crystal, symmetry, system, theory, remark, result
complex between the products WCl4 and SiCl(OSiH3)3 of the gas-phase reaction of WCl5 with Si(OSiH3)3, -, "triplet; second reactant: a molecular model of an E′ centre, which is a threefold Si with an unpaired electron; surface modeled: silica", PW6B95-D3(BJ)//ωB97X-D3(BJ), not checked against measurements; strong spin-orbit coupling is left out, enthalpy at 298 K relative to the separated reactants -279.8 kJ/mol
a single Ni adatom at a B step (with a triangular microfacet) of Os(0001), -, -, DFT-PBEsol, -, energy at the step's foot relative to the terrace -0.554 eV
shorted MIM capacitor with a wurtzite Al0.67Sc0.33N(0001) dielectric and Mo(110) electrodes, -, "8 cation planes thick, ordered alloy with zigzag chains of the rarer cation, bcc Mo strained to fit the film, single domain, with Y in place of all the outermost cations at its top interface, polarized away from the top interface", RPBE on r2SCAN+rVV10 geometries, "not checked against measurements; carriers spilled into the film in r2SCAN+rVV10, so barriers and fields reflect a pinned band edge, not the interface", out-of-plane electric field in the film (negative if it opposes the polarization) 10.3 MV/cm
La-substituted Ta site in an a-Ta2O5 stack with TiN(001) electrodes on both sides and 5.2 more O per square nanometre, -, "2.9 Å from the electrode's outer plane at interface 1, at a site bonded to 1 N + 6 O, 8.6×10¹³ per cm²", DFT (r2SCAN), one site in one model; includes a wider rearrangement of the stack; not checked against measurements, formation energy at the electrode's Fermi level (against double hcp La and bcc Ta) -1.56 eV
bare InP(110) surface, -, "etch step (*F)(*P)(*PF)2InF2 → the surface without it + InF3(g) (InF3 leaving; once the site has reacted with 3 F2), 1.47 nm² cell", rev-vdW-DF2//r2SCAN+rVV10, not checked against measurements; a lower path may exist; it's only for a move to another site; other bonds change too; the saddle may be that of another motion, "overall barrier (largest rise from any state to a later one, desorption included) 2.16 eV"
Al(CH3)I2 + HI → AlI3 + CH4 (gas-phase protonolysis), -, -, PW6B95-D3(BJ)//ωB97X-D3(BJ), -, reaction enthalpy at 298 K -136.8 kJ/mol
a-CaMgSi2O6, -, "reaction Ca-O + NH3 → Ca-NH2 + H-O of one molecule with one Ca-O bond, at one 2.36 Å bond picked as typical, with the attacked Ca bonded to 6 O, and the leaving O to 1 Si, 1 Mg and 1 Ca at angles of 104° and 129° to the bond", PBE0-D3(BJ) on r2SCAN+rVV10 geometries, "barely checked against measurements; a learned potential made the glass; other bonds change too; probably about 0.2 eV too low, to judge by coupled cluster on molecules; the search is unsure in glasses with a metal; includes the molecule's move from another atom, where it may react more easily; the attacked bond doesn't fully break", activation barrier (from the molecule's lowest state beside the bond) 2.47 eV
HfO2, Pca2_1, "polar orthorhombic structure, axes b < c < a, in tension along [010], other stresses relaxed", RPBE, the same calculation in r2SCAN missed its lab check, ideal tensile strength (first peak of the true stress) 34.2 GPa
Ir(111) surface with a (2×2) overlayer of O in fcc hollows at 0.25 ML coverage, -, "band of the C-H stretch of CH bonded to two C and Ru (5 modes per cell) at the reacting site after the step RuCp2 → Ru(C5H5)* + C5H5*, 1.0 nm² cell", r2SCAN+rVV10, such values missed their lab check in r2SCAN+rVV10; the product may have lower forms, harmonic wavenumber of the band's lowest mode 3205 cm-1; harmonic wavenumber of the band's highest mode 3234 cm-1
aqueous equilibrium [Sr(C2H6O7P2)(H2O)5] + 2 H2O ⇌ [Sr(C2H5O7P2)(H2O)7]⁻ + H⁺, -, "ligand, in any protonation state: 1-hydroxyethane-1,1-diphosphonate", r2SCAN-D4/SMD//B3LYP-D4 with 12 explicit outer waters, the same calculation in ωB97M-V/SMD missed its lab check; the method's mean absolute error on like measurements is 2.6 log units, pKa at 25 °C 6.5
breaking of the Si-O bond in Si((CH2)3NH2)(OH)2-OSiH3 by H3PO4 in water (a low-k film or silane monolayer modelled as a cluster), -, "3 further explicit waters, etchant at 1 mol/L, associative path", r2SCAN-D4/SMD//B3LYP-D4, this method missed its lab check, "Gibbs energy of the reactant complex relative to the separated reactants (25 °C) -30.0 kJ/mol; Gibbs energy of the intermediate relative to the separated reactants (adduct, 25 °C) 10.5 kJ/mol; Gibbs energy of the second transition state relative to the separated reactants (Si-O breaks and H transfer, 25 °C) 24.1 kJ/mol; Gibbs energy of the product complex relative to the separated reactants (25 °C) -30.1 kJ/mol"
amorphous In-Ga-Zn oxide (In:Ga:Zn = 1:1:4), -, "Zn atom (bonded to 4 O; 3.47 Å from the defect) at an O vacancy holding one H (charge +1; as H on metal; the missing O was bonded to 2 Ga and 2 Zn; nearest metals Ga at 1.8 Å, Ga at 1.9 Å, Zn at 2.5 Å, Zn at 2.7 Å and Zn at 3.3 Å)", DFT (r2SCAN), "not checked against measurements; a learned potential made the glass; includes a lasting rearrangement of the glass; without the cell's charged background, about 0.2 eV higher per unit of positive charge; with the core hole its sign may differ", initial-state Zn 1s binding-energy shift (relative to its element's mean in the defect-free film) 0.11 eV; initial-state Zn 1s binding-energy shift (relative to the same atom without the defect) -0.02 eV